DFT results

Task: estimate the r2SCAN+rVV10 result for MgF$_{2}$(101) on top of rhombohedral InSe(0001).
Answer: work of separation 0.23 J/m², shortest distance across 2.99 Å and interface dipole 0.32 eV

Task: estimate the r2SCAN+rVV10 with HSE06 band edges result for the ZrPtGe(001)/Nd$_{2}$O$_{2}$Te(101) contact (remark: this method failed a lab check: a barrier's change between two metals on one substrate; 4f levels left out).
Answer: electron barrier 1.17 eV and hole barrier 1.00 eV

Q: What does r2SCAN+rVV10 with HSE06 band edges give for Fe$_{2}$O$_{3}$(01-12) on LaFeO$_{3}$(110)?
A: The valence offset (film less substrate) is 0.22 eV and the conduction offset (film less substrate) is 0.01 eV.

Task: estimate the r2SCAN with HSE06 band edges result for a crystalline Ti$_{3}$MoC$_{4}$ gate on a-HfSiO$_{4}$, interfacial oxygen 7 nm⁻² (remark: a learned potential made the glass; doubtful).
Answer: hole barrier 4.44 eV